Computed values

compound	space group	system	method	remark	result
HfZrO4	Pc	La on Hf's site next to Ti on Hf's site, an ordered alloy, in its lowest form at each charge	r2SCAN	the pair may not be bound; not checked against measurements	relaxation volume in charge state -3 with the Fermi level at the valence band maximum 18.2 Å³; charge-state -3 relaxation volume, Fermi level pinned to the conduction band edge 11.9 Å³
diamond (C)	-	platinum interstitial, at the global minimum of its migration energy profile	HSE06	a rival form or path lies close; the same calculation in r2SCAN missed its lab check	relaxation volume of the defect with charge 0 24.0 Å³
α-Al<sub>2</sub>O<sub>3</sub>	-	chlorine-for-oxygen substitution complexed with an aluminum vacancy, minimum-energy configuration at every charge state	HSE06	not checked against measurements	relaxation volume in charge state -2 with the Fermi level at the valence band maximum 11.3 Å³; charge-state -2 relaxation volume, Fermi level pinned to the conduction band edge -5.1 Å³; strain derivative of the defect formation energy, dE_f/dε, for biaxial tension in the (001) plane, q = -2, E<sub>F</sub> at the VBM -417 meV/%; rate of change of the formation energy with uniaxial-stress tensile strain along [100], q = -2, Fermi energy at the valence band edge, lowest value over orientations -186 meV/%; max. dE_f/dε over orientations (uniaxial stress ∥ [100], tensile ε > 0, q = -2, E<sub>F</sub> = E<sub>VBM</sub>) -70 meV/%
periclase (MgO)	-	lithium-for-magnesium substitution complexed with a titanium-for-magnesium substitution, minimum-energy configuration at every charge state	HSE06	not checked against measurements	relaxation volume of the defect with charge 0 0.6 Å³
TaN	P-6m2	interstitial Cl, most stable site, Cl takes a site of N and pushes that atom out, Cl next to 6 Ta and 4 N, host N displaced off the lattice sites	r2SCAN	rough, from a coarse k-mesh	Ω<sub>rel</sub> 20.0 Å³
monoclinic Ga<sub>2</sub>O<sub>3</sub>	-	iron-for-gallium substitution complexed with a lithium interstitial, minimum-energy configuration at every charge state	DD-r2SCAN	the pair may not be bound; not checked against measurements	relaxation volume in charge state +2 with the Fermi level at the valence band maximum 5.4 Å³; charge-state +2 relaxation volume, Fermi level pinned to the conduction band edge 19.8 Å³
baddeleyite-type HfO<sub>2</sub>	-	nickel interstitial, minimum-energy configuration at every charge state	DD-r2SCAN	not checked against measurements	relaxation volume in charge state +2 with the Fermi level at the valence band maximum 5.5 Å³; charge-state +2 relaxation volume, Fermi level pinned to the conduction band edge 8.0 Å³; strain derivative of the defect formation energy, dE_f/dε, for biaxial tension in the (001) plane, q = +2, E<sub>F</sub> at the VBM -128 meV/%; first derivative of the defect formation energy with respect to tensile strain, [100] uniaxial stress, q = +2, Fermi level pinned at the top of the valence band -40 meV/%
zincblende ZnS	-	helium interstitial, at the global minimum of its migration energy profile	r2SCAN	not checked against measurements	relaxation volume of the defect with charge 0 4.5 Å³
ZrSiO<sub>4</sub>	I4<sub>1</sub>/amd, no. 141	nitrogen-for-oxygen substitution complexed with a nitrogen-for-oxygen substitution, minimum-energy configuration at every charge state	HSE06	not checked against measurements	relaxation volume of the defect with charge 0 1.9 Å³; biaxial strain coefficient of the formation energy, (001) plane, tensile strain positive, charge state q = 0 28 meV/%; rate of change of the formation energy with uniaxial-stress tensile strain along [100], q = 0, lowest value over orientations -13 meV/%; strain derivative of the defect formation energy for uniaxial stress along [100] (tensile strain positive), charge state 0, maximum over defect orientations 39 meV/%
4H-SiC	-	phosphorus-for-silicon substitution complexed with a vanadium-for-silicon substitution, minimum-energy configuration at every charge state	HSE06	not checked against measurements	relaxation volume in charge state +1 with the Fermi level at the valence band maximum 1.0 Å³; charge-state +1 relaxation volume, Fermi level pinned to the conduction band edge 1.4 Å³; strain derivative of the defect formation energy, dE_f/dε, for biaxial tension in the (001) plane, q = +1, E<sub>F</sub> at the VBM -94 meV/%; rate of change of the formation energy with uniaxial-stress tensile strain along [100], q = +1, Fermi energy at the valence band edge, lowest value over orientations -61 meV/%; max. dE_f/dε over orientations (uniaxial stress ∥ [100], tensile ε > 0, q = +1, E<sub>F</sub> = E<sub>VBM</sub>) -24 meV/%
zinc-blende GaP	F-43m	interstitial Sb, in the lowest form on its migration path	HSE06	a rival form or path lies close; not checked against measurements	relaxation volume in charge state +1 with the Fermi level at the valence band maximum 36.3 Å³; charge-state +1 relaxation volume, Fermi level pinned to the conduction band edge 33.1 Å³
sinoite (Si<sub>2</sub>N<sub>2</sub>O)	-	boron-for-silicon substitution complexed with an oxygen vacancy, minimum-energy configuration at every charge state	r2SCAN	not checked against measurements	relaxation volume of the defect with charge 0 -4.1 Å³
fluorite CaF<sub>2</sub>	-	oxygen-for-fluorine substitution complexed with a fluorine vacancy, minimum-energy configuration at every charge state	HSE06	not checked against measurements	relaxation volume in charge state +1 with the Fermi level at the valence band maximum 2.9 Å³; charge-state +1 relaxation volume, Fermi level pinned to the conduction band edge 15.1 Å³
cubic Y<sub>2</sub>O<sub>3</sub>	-	nitrogen-for-oxygen substitution complexed with a nitrogen-for-oxygen substitution, minimum-energy configuration at every charge state	DD-r2SCAN	not checked against measurements	relaxation volume in charge state +3 with the Fermi level at the valence band maximum 12.0 Å³; charge-state +3 relaxation volume, Fermi level pinned to the conduction band edge 26.1 Å³
diamond cubic Si	Fd-3m, no. 227	substitutional bismuth atom complexed with a native silicon interstitial, minimum-energy configuration at every charge state	DD-r2SCAN	-	relaxation volume in charge state -1 with the Fermi level at the valence band maximum 25.1 Å³; charge-state -1 relaxation volume, Fermi level pinned to the conduction band edge 27.8 Å³; lower bound over defect orientations of the formation energy change per unit tensile biaxial strain in the (001) plane, charge -1, Fermi level at VBM -336 meV/%; biaxial strain coefficient of the defect formation energy ((001) plane, tensile positive), highest value over all orientations, charge state -1, Fermi energy at the valence-band edge 83 meV/%; rate of change of the formation energy with uniaxial-stress tensile strain along [110], q = -1, Fermi energy at the valence band edge, lowest value over orientations -193 meV/%; max. dE_f/dε over orientations (uniaxial stress ∥ [110], tensile ε > 0, q = -1, E<sub>F</sub> = E<sub>VBM</sub>) 41 meV/%
zincblende GaAs	F-43m, no. 216	antisite arsenic on the gallium sublattice complexed with a beryllium-for-gallium substitution, minimum-energy configuration at every charge state	DD-r2SCAN	-	relaxation volume of the defect with charge 0 -5.2 Å³; biaxial strain coefficient of the formation energy, (001) plane, tensile strain positive, charge state q = 0 28 meV/%; rate of change of the formation energy with uniaxial-stress tensile strain along [110], q = 0, lowest value over orientations 8 meV/%; strain derivative of the defect formation energy for uniaxial stress along [110] (tensile strain positive), charge state 0, maximum over defect orientations 19 meV/%
α-quartz SiO<sub>2</sub>	-	arsenic-for-silicon substitution complexed with a magnesium-for-silicon substitution, minimum-energy configuration at every charge state	r2SCAN	not checked against measurements	relaxation volume in charge state -1 with the Fermi level at the valence band maximum 13.5 Å³; charge-state -1 relaxation volume, Fermi level pinned to the conduction band edge -1.4 Å³; strain derivative of the defect formation energy, dE_f/dε, for biaxial tension in the (001) plane, q = -1, E<sub>F</sub> at the VBM -68 meV/%; rate of change of the formation energy with uniaxial-stress tensile strain along [100], q = -1, Fermi energy at the valence band edge, lowest value over orientations -55 meV/%; max. dE_f/dε over orientations (uniaxial stress ∥ [100], tensile ε > 0, q = -1, E<sub>F</sub> = E<sub>VBM</sub>) 15 meV/%
wurtzite ZnO	P63mc	Ag on Zn's site next to interstitial Li, in its lowest form at each charge	HSE06	not checked against measurements	relaxation volume in charge state +1 with the Fermi level at the valence band maximum 12.2 Å³; charge-state +1 relaxation volume, Fermi level pinned to the conduction band edge 14.7 Å³; strain derivative of the defect formation energy, dE_f/dε, for biaxial tension in the (001) plane, q = +1, E<sub>F</sub> at the VBM -88 meV/%; rate of change of the formation energy with uniaxial-stress tensile strain along [100], q = +1, Fermi energy at the valence band edge, lowest value over orientations -42 meV/%; max. dE_f/dε over orientations (uniaxial stress ∥ [100], tensile ε > 0, q = +1, E<sub>F</sub> = E<sub>VBM</sub>) -16 meV/%
zinc-blende InP	F-43m	interstitial In, in its lowest form at each charge	DD-r2SCAN	-	relaxation volume in charge state +2 with the Fermi level at the valence band maximum 31.5 Å³; charge-state +2 relaxation volume, Fermi level pinned to the conduction band edge 59.5 Å³; strain derivative of the defect formation energy, dE_f/dε, for biaxial tension in the (001) plane, q = +2, E<sub>F</sub> at the VBM -127 meV/%; first derivative of the defect formation energy with respect to tensile strain, [110] uniaxial stress, q = +2, Fermi level pinned at the top of the valence band -63 meV/%
wurtzite GaN	P63mc	Ca on Ga's site next to Mn on Ga's site, in its lowest form at each charge	DD-r2SCAN	not checked against measurements	relaxation volume in charge state +1 with the Fermi level at the valence band maximum 9.3 Å³; charge-state +1 relaxation volume, Fermi level pinned to the conduction band edge 15.4 Å³; strain derivative of the defect formation energy, dE_f/dε, for biaxial tension in the (001) plane, q = +1, E<sub>F</sub> at the VBM -244 meV/%; rate of change of the formation energy with uniaxial-stress tensile strain along [100], q = +1, Fermi energy at the valence band edge, lowest value over orientations -88 meV/%; max. dE_f/dε over orientations (uniaxial stress ∥ [100], tensile ε > 0, q = +1, E<sub>F</sub> = E<sub>VBM</sub>) -70 meV/%
Ni2Si	Pnma	interstitial Cl, most stable site, Cl next to 4 Ni and 2 Si	r2SCAN	rough, from a coarse k-mesh	Ω<sub>rel</sub> 22.8 Å³
CuAu-I ordered InGaAs2	P-4m2	Ir on Ga's site, an ordered alloy, in its lowest form at each charge	HSE06	not checked against measurements	relaxation volume in charge state +2 with the Fermi level at the valence band maximum 0.6 Å³; charge-state +2 relaxation volume, Fermi level pinned to the conduction band edge 33.9 Å³; strain derivative of the defect formation energy, dE_f/dε, for biaxial tension in the (001) plane, q = +2, E<sub>F</sub> at the VBM -63 meV/%; slope of defect formation energy vs. tensile strain, uniaxial stress loading along tetragonal [100], charge +2, Fermi level at VBM -31 meV/%
wurtzite BeO	-	nitrogen interstitial, at the global minimum of its migration energy profile	r2SCAN	not checked against measurements	relaxation volume in charge state -3 with the Fermi level at the valence band maximum 24.0 Å³; charge-state -3 relaxation volume, Fermi level pinned to the conduction band edge 0.3 Å³
diamond-cubic Ge	-	substitutional sulfur atom complexed with a substitutional sulfur atom, minimum-energy configuration at every charge state	r2SCAN	-	relaxation volume in charge state +2 with the Fermi level at the valence band maximum 6.1 Å³; charge-state +2 relaxation volume, Fermi level pinned to the conduction band edge 21.0 Å³; strain derivative of the defect formation energy, dE_f/dε, for biaxial tension in the (001) plane, q = +2, E<sub>F</sub> at the VBM -35 meV/%; rate of change of the formation energy with uniaxial-stress tensile strain along [110], q = +2, Fermi energy at the valence band edge, lowest value over orientations -77 meV/%; max. dE_f/dε over orientations (uniaxial stress ∥ [110], tensile ε > 0, q = +2, E<sub>F</sub> = E<sub>VBM</sub>) 42 meV/%